Computed values

HSE06-D3(BJ)//r2SCAN+rVV10 predicts that the reaction Cu* + PF3(g) → Cu(PF3)* at a top Cu atom (originally bonded to 4 Cl) on CuCl₂ (001) (1.67 nm² cell) (remark: not checked against measurements; a lower magnetic state may exist; a state may be metastable) has a ligand uptake energy (negative = exothermic) of 0.52 eV. DFT (r2SCAN) predicts that an O atom (bonded to 2 Ga and 1 Zn; 3.54 Å from the defect) at interstitial H (charge +1; as a hydroxyl; nearest metals Ga at 2.4 Å, Zn at 2.5 Å, Zn at 2.6 Å, Ga at 2.7 Å and Ga at 3.0 Å) in non-crystalline Ga-Zn oxide of metal composition Ga:Zn = 2:1 (remark: such values missed their lab check; a learned potential made the glass; includes a lasting rearrangement of the glass) has a ¹⁷O quadrupole coupling constant (C_Q) of 6.26 MHz and a quadrupole asymmetry parameter η of 0.24. CCSD(T)//ωB97X-D3(BJ) gives the gas-phase ion-pair formation e⁻ + GeCl3(SMe) → GeCl2(SMe)⁺ + Cl⁻ + e⁻ (remark: not checked against measurements) a thermodynamic threshold (T = 0 K) of 7.91 eV. r2SCAN+rVV10 predicts that a surface Al atom (bonded to 3 N, and to Cl of the adsorbate; 1.5 Å below the adsorbate-free surface's top heavy atom) beside reacted SiH2Cl2 (split into ClFH2Si (with F from the slab, with no bond to the surface) and Cl (on Al)) on AlN(10-10), with one F on each top Al and one H on each top N (coverage 1.08 per nm²) (remark: other products may be lower) has an Al–N bond length of 1.89 Å and an aluminum–chlorine bond distance to the adsorbate of 2.12 Å. DD-PBE0 on HSE06 geometries gives a vacancy on the O sublattice adjacent to C incorporated on the O sublattice in monoclinic gallium oxide (charge -1, spin 1/2, on the O site with 3 Ga at a mean 1.91 Å and the O site with 4 Ga at a mean 2.01 Å, about Cs symmetry, nucleus: O with 3 Ga at 1.83 to 1.93 Å, 1.86 Å from the atom with the most spin, mean of 2 alike) (remark: this charge is never the stable one) a ¹⁷O Fermi contact term of -56.1 MHz, an axial component of the ¹⁷O hyperfine tensor, (A∥ − A_iso)/2 of -10.9 MHz, a ¹⁷O CQ of 6.67 MHz and a net unpaired spin inside the atomic Voronoi polyhedron of 0.067 electrons. r2SCAN+rVV10 gives the Pt(001)/P4mm-PbTiO₃(001)/Pt(001) junction in short circuit (17 cation planes thick, ending in PbO, fcc Pt strained to fit the film, abrupt single-domain model, with Ba in place of all the outermost cations at its top interface, polarized toward the top interface, at the interface that the polarization points toward) (remark: not checked against measurements) an areal number density of film Ba to electrode Pt contacts of 33.2 per nm², a shortest distance from a film barium atom to an electrode platinum atom of 3.01 Å and an interatomic distance averaged over Ba(film)···Pt(electrode) contacts of 3.84 Å. hybrid DFT (HSE06) predicts that N on O's site next to N on O's site in rutile GeO2 in P42/mnm (in its lowest form at each charge) (remark: not checked against measurements) has a change in charged-state formation energy at EF = VBM, q = +2, hydrostatic ΔV/V = -1.5% of 276 meV, a change in charged-state formation energy at EF = VBM, q = +2, hydrostatic ΔV/V = +1.5% of -283 meV, a ΔE_form (-2% biaxial strain, (001) plane, q = +2, EF at VBM) of 471 meV, a ΔE_form (+2% biaxial strain, (001) plane, q = +2, EF at VBM) of -543 meV, a change in defect formation energy at -1% strain under uniaxial stress along [100] for charge state +2, most favorable orientation, Fermi level at the VBM of 32 meV and a change in defect formation energy at +1% strain under uniaxial stress along [100] for charge state +2, most favorable orientation, Fermi level at the VBM of -106 meV. HSE06 ΔSCF on r2SCAN+rVV10 geometries gives a Cl atom (in ClF; bonded to F) of reacted ClF3 (split into ClF2 (on Hf) and F (on Hf)) on amorphous HfO2 with 6.7 F per nm² (coverage 0.84 per nm²) (remark: not checked against measurements; one small patch, and a learned potential made the glass; the surface is metastable, as it has a lower form; other products may be lower; less sure, as electrons probably drifted into a level that the hole pulls down) a Cl 2p3/2 binding energy shift relative to Cl bonded to 3 F in gas-phase ClF₃ of -6.52 eV. RPBE//rev-vdW-DF2 predicts that Al(CH3)2Cl adsorbed on Al-terminated γ-TiAl(110) precovered with 3.7 CH3CH(CH3)O per nm² (1.37 nm² cell) (remark: the same calculation in rev-vdW-DF2 missed its lab check on clean surfaces; an adsorbed state may be short-lived; the search may have missed a lower arrangement of the layer) has an adsorption energy ΔE_ads (exothermic negative) of 0.42 eV. r2SCAN+rVV10 on rescaled r2SCAN geometries gives F at an interstitial site in Ti₂AlN in P6₃/mmc, hexagonal (under 1 bar each of HF and H2, if no compound forms) (remark: not checked against measurements) a log₁₀ solubility of F (F/host atomic ratio) at 100 °C of -4.8, a log₁₀ solubility of F (F/host atomic ratio) at 400 °C of -4.9 and a log₁₀ solubility of F (F/host atomic ratio) at 800 °C of -4.8. harmonic transition-state theory on RPBE//rev-vdW-DF2 gives the (CH₃)₃CN dissociation step Mo((CH₃)₃CN)2(N(CH₃)₂)2* → Mo((CH₃)₃CN)(N(CH₃)₂)2* + (CH₃)₃CN* on Mo(110), CO precoverage 9.1 nm⁻² (1.75 nm² cell) (remark: the barrier may be far too high, as the path may not begin at the reactant's lowest pose; the layer rearranges into a higher form than its reference, and a lower one may exist; only an estimate, as no saddle converged; may be too fast, as any rise to the separated fragments isn't counted; the reactant is unbound in this method, so this means little) a log10(k1/s⁻¹), forward step, T = 200 °C of -57.9, a log10(k1/s⁻¹), forward step, T = 300 °C of -46.2 and a log10(k1/s⁻¹), forward step, T = 400 °C of -38.0. harmonic transition-state theory on r2SCAN+rVV10//rev-vdW-DF2 gives Al(CH3CH(CH2)CH3)2(EtCp)_ads → Al(CH3CH(CH2)CH3)(EtCp)_ads + CH3CH(CH2)CH3_ads on the Al-terminated NiAl (100) surface (remark: the same calculation in rev-vdW-DF2 missed its lab check on barriers; a bond is so stretched that an adsorbate may be little more than its pieces; an adsorbate's ring lies on the surface, and has nearly left its metal; no saddle was found on the path) a log10(k1/s⁻¹), forward step, T = 200 °C of 12.7, a log10(k1/s⁻¹), forward step, T = 300 °C of 12.9 and a log10(k1/s⁻¹), forward step, T = 400 °C of 13.0. a mean-field microkinetic model on rev-vdW-DF2 (worse than guessing on published processes) predicts that MoSi₂ grown by thermal ALD on Si-terminated tetragonal MoSi₂(112) with sequential doses of Mo((CH₃)₃CN)2(N(CH₃)₂)2 and then SiH₄ (doses: 10 Pa for 2 s then 100 Pa for 10 s, with 5 s purges) (remark: this model missed its lab check; growth from the precursor alone may be false; the model has no sink for the precursor's carbon, so any that stays limits growth; saturation is unsure, as dense layers rebuild the surface; no growth of MoSi2, with solid Si3N4 favoured; that may be false, as this functional puts deposition too far uphill) has a net Mo gain per ALD cycle at a substrate temperature of 400 °C of 0.0058 atoms/nm² and a net Si gain per ALD cycle at a substrate temperature of 400 °C of 0.011 atoms/nm². DFT (r2SCAN) predicts that a vacancy on the As sublattice adjacent to Sn incorporated on the Ga sublattice in GaAs (gallium arsenide) (in its lowest form at each charge) has a lowest principal elastic dipole moment at charge 0 (positive sign: defect expands the lattice) of -11.1 eV, a median of the three elastic dipole tensor eigenvalues for the defect with charge 0 (positive when the crystal tends to expand) of -3.1 eV and a largest principal value of the elastic dipole tensor in charge state 0 (positive for lattice expansion) of 3.5 eV. HSE06-D3(BJ)//r2SCAN+rVV10 predicts that the etch step (*O)2SiF2 + HF(g) → (*O)SiF3 + *OH (HF breaking the Si-O back bond, with a neighbouring group of the surface as the proton's relay) on hydroxylated low-quartz SiO₂(0001) with 9.7 geminal Si-OH per nm² (1.44 nm² cell) (remark: not checked against measurements) has an adsorption energy of the reactant in the initial state, negative when bound of -0.62 eV. r2SCAN with half a core hole predicts that an O atom (neighbours In at 2.10 Å (which has 6 O), In at 2.13 Å (6 O), In at 2.18 Å (5 O), In at 2.39 Å (4 O); 3.07 Å from the defect) at an O vacancy (charge 0; the missing O was bonded to 4 In; nearest metals In at 1.9 Å, In at 2.2 Å, In at 2.3 Å, In at 2.7 Å and In at 3.9 Å) in amorphous phase of In-Ga-Zn-O with 4:1:1 cation stoichiometry (remark: such values missed their lab check; a learned potential made the glass) has an O K-edge XAS onset shift vs. the same atom in the defect-free structure of -1.22 eV and an O K-edge XAS spectral centroid relative to that of the same atom in the absence of the defect of -0.24 eV. hybrid DFT (HSE06) predicts that In on Ga's site next to Mg on Ga's site in wurtzite GaN in P63mc (charge 0, spin 1/2, about C1 symmetry, nucleus: N with 3 Ga at 1.91 Å and 1 Mg at 2.05 Å, with the most spin) (remark: may not be the lowest state of this charge; the cell is far too small for this state; sensitive to the k-mesh) has a ¹⁴N HFC principal value Aii (lowest in magnitude) of -1.37 MHz, an intermediate-magnitude principal value of the ¹⁴N hyperfine tensor of -1.38 MHz, a principal ¹⁴N hyperfine coupling constant of largest magnitude of 10.8 MHz and a part of the ¹⁴N hyperfine constant a_iso due to core-electron spin polarization of -4.16 MHz. DFT (r2SCAN) predicts that a vacancy on the Cu sublattice adjacent to Na incorporated on the Cu sublattice in cuprite (cuprous oxide) (in its lowest form at each charge) (remark: not checked against measurements) has a relaxation volume at charge -1, Fermi level at the top of the valence band of -8.5 Å^3, a charge-state -1 relaxation volume, Fermi level pinned to the conduction band edge of -11.5 Å^3, a min. slope of formation energy vs. (001) biaxial tensile strain across orientational variants of the defect, q = -1, EF = VBM of -2 meV/%, a biaxial strain coefficient of the defect formation energy ((001) plane, tensile positive), highest value over all orientations, charge state -1, Fermi energy at the valence-band edge of 56 meV/%, a minimum ∂E_form/∂ε over orientations, uniaxial tension along [110] with lateral relaxation, charge state -1, Fermi level at Ev of -11 meV/% and an upper limit over orientations of the formation energy vs. tensile strain slope, uniaxial stress along [110], charge -1, Fermi energy at the valence band edge of 34 meV/%. r2SCAN+rVV10//rev-vdW-DF2 predicts that RuCl₄ adsorbed on Al-terminated RuAl(100) precovered with 5.6 Cl per nm² (1.07 nm² cell) (remark: the same calculation in rev-vdW-DF2 missed its lab check on clean surfaces; the search may have missed a lower arrangement of the layer; may be bound too weakly, as this method favours another spin) has an adsorption energy ΔE_ads (exothermic negative) of -5.19 eV and an adsorption energy difference from the bare surface (positive if weaker) of 1.86 eV. PBE0-D3(BJ)//ωB97X-D3(BJ) gives the gas-phase oxidative addition PtCl2(CO)2 + PH3 → PtH(PH2)Cl2(CO)2 (remark: the same calculation in ωB97M-V missed its lab check on activation energies) a ΔH‡(298 K) relative to separated reactants on the singlet surface of 129.2 kJ/mol. DFT (r2SCAN) predicts that an O atom (bonded to 4 In; 3.69 Å from the defect) at two interstitial H from a split H2 (charge 0; as one H on metal and a hydroxyl; the metals nearest to either H are In at 1.8 Å, Zn at 2.3 Å, In at 2.6 Å, In at 2.8 Å and In at 3.2 Å) in non-crystalline In-Zn oxide of metal composition In:Zn = 5:1 (remark: not checked against measurements; a learned potential made the glass; with the core hole its sign may differ) has an initial-state ΔBE(O 1s) vs. the O mean in the defect-free film of -0.16 eV and an O 1s binding energy shift without final-state effects, relative to the same atom in the absence of the defect of 0.04 eV. rev-vdW-DF2//r2SCAN+rVV10 predicts that the reaction AsCl3(g) → AsCl2* + Cl* (dissociative adsorption) at neighbouring atoms of two dimers in one row (bare Si and bare Si) on otherwise hydrogen-covered silicon (001)-(2×1) surface (2.36 nm² cell) (remark: not checked against measurements) has a ΔE_ads before reaction (negative if bound) of -1.03 eV and an E(product) − E(separated reactants) of -3.29 eV. r2SCAN+rVV10 gives the band of the antisymmetric As-H stretch of AsH2 bonded to Si (one mode per cell) at the reacting site after the step AsH3(g) → AsH2* + H* (at the two atoms of one dimer (bare Si and bare Si)) on Si₀.₂₅Ge₀.₇₅(001)-2×1 (clean) (2.5 nm² cell) (remark: the product may have lower forms) an average bond length for the stretching mode of 1.525 Å and a Cartesian interatomic force constant along the bond of 16.4 eV/Å². r2SCAN ΔSCF on r2SCAN+rVV10 geometries gives a C atom (bonded to 3 H and Si; C-Si 1.85 Å) of intact adsorbed SiMe2(NMe2)2 on In₂O₃(111) (bixbyite, clean surface) (coverage 0.56 per nm²) (remark: not checked against measurements) a C 1s BE shift referenced to C attached to 3 H and one Si in BDMADMS vapor of 0.06 eV, an initial-state C 1s CLS (ref.: C bonded to 3 H and Si in gas-phase BDMADMS) of 1.15 eV and a final-state contribution to the C 1s binding-energy shift relative to C bonded to 3 H and Si in gas-phase SiMe2(NMe2)2 of -1.09 eV.